DFT results

Crystal & Symmetry & Theory & Result \\
\hline
orthorhombic Mn$_5$SiP$_2$ & Immm, orthorhombic & r2SCAN & unscreened intraband plasma energy 3.10 eV; first (lowest) plasmon energy 19.26 eV; solar absorptance of an opaque sample 45 %; fraction of daylight transmitted by a 10-nm-thick film 28 %; average interband dielectric loss factor ε″ over the 800–2500 nm band 37 \\
Zr3RhIrIn3 & P-6 & r2SCAN & unscreened intraband plasma energy 3.45 eV; lowest of the three principal unscreened plasma energies 2.39 eV; first (lowest) plasmon energy 14.56 eV; solar absorptance of an opaque sample 41 %; fraction of daylight transmitted by a 10-nm-thick film 19 %; hyperbolic window width 0.00 eV \\
WP & P-6m2 & r2SCAN & unscreened intraband plasma energy 6.00 eV; lowest of the three principal unscreened plasma energies 5.61 eV; first (lowest) plasmon energy 1.32 eV; interband transition threshold 1.27 eV; above-plasmon transparency window width 0.00 eV; solar absorptance of an opaque sample 49 % \\
tetragonal Ga$_4$Ag$_3$MgLa$_2$ & P-4m2, tetragonal & r2SCAN & unscreened intraband plasma energy 4.71 eV; lowest of the three principal unscreened plasma energies 3.98 eV; first (lowest) plasmon energy 12.32 eV; plasmonic quality factor −ε$_1$/ε$_2$ at 633 nm 0.40; solar absorptance of an opaque sample 38 %; fraction of daylight transmitted by a 10-nm-thick film 32 % \\
Ta2AuC & P63/mmc & r2SCAN & unscreened intraband plasma energy 5.45 eV; lowest of the three principal unscreened plasma energies 5.10 eV; first (lowest) plasmon energy 18.27 eV; plasmonic quality factor −ε$_1$/ε$_2$ at 633 nm 0.00; solar absorptance of an opaque sample 44 %; fraction of daylight transmitted by a 10-nm-thick film 27 % \\
tetragonal Co$_2$MgY$_3$ & P4/mmm, tetragonal & r2SCAN & unscreened intraband plasma energy 3.62 eV; lowest of the three principal unscreened plasma energies 3.21 eV; first (lowest) plasmon energy 12.20 eV; solar absorptance of an opaque sample 48 %; fraction of daylight transmitted by a 10-nm-thick film 26 %; hyperbolic window width 0.00 eV \\
tetragonal Rh$_5$Mg$_4$Sc & P4/mmm, tetragonal & r2SCAN & unscreened intraband plasma energy 6.13 eV; lowest of the three principal unscreened plasma energies 5.52 eV; first (lowest) plasmon energy 14.43 eV; plasmonic quality factor −ε$_1$/ε$_2$ at 633 nm 0.37; solar absorptance of an opaque sample 34 %; fraction of daylight transmitted by a 10-nm-thick film 34 % \\
rhombohedral GaCu$_2$La & R-3m, rhombohedral & r2SCAN & unscreened intraband plasma energy 4.84 eV; lowest of the three principal unscreened plasma energies 3.58 eV; first (lowest) plasmon energy 12.45 eV; plasmonic quality factor −ε$_1$/ε$_2$ at 633 nm 0.56; solar absorptance of an opaque sample 38 %; fraction of daylight transmitted by a 10-nm-thick film 37 % \\
ScRuCu2 & P4/mmm & r2SCAN & unscreened intraband plasma energy 3.88 eV; first (lowest) plasmon energy 13.53 eV; solar absorptance of an opaque sample 41 %; fraction of daylight transmitted by a 10-nm-thick film 15 %; hyperbolic window width 0.00 eV; average interband dielectric loss factor ε″ over the 800–2500 nm band 30 \\
LaSc2Cu2Ga2 & R-3m & r2SCAN & unscreened intraband plasma energy 2.16 eV; lowest of the three principal unscreened plasma energies 2.10 eV; first (lowest) plasmon energy 12.98 eV; solar absorptance of an opaque sample 48 %; fraction of daylight transmitted by a 10-nm-thick film 28 %; hyperbolic window width 0.00 eV \\
tetragonal Zn$_2$Pd$_5$Ca$_3$ & P4/mbm, tetragonal & r2SCAN & unscreened intraband plasma energy 4.42 eV; lowest of the three principal unscreened plasma energies 3.85 eV; first (lowest) plasmon energy 8.97 eV; plasmonic quality factor −ε$_1$/ε$_2$ at 633 nm 0.40; solar absorptance of an opaque sample 33 %; fraction of daylight transmitted by a 10-nm-thick film 33 % \\
Hf4C2N & C2/m & r2SCAN & unscreened intraband plasma energy 3.39 eV; lowest of the three principal unscreened plasma energies 3.21 eV; solar absorptance of an opaque sample 54 %; fraction of daylight transmitted by a 10-nm-thick film 38 %; average interband dielectric loss factor ε″ over the 800–2500 nm band 23 \\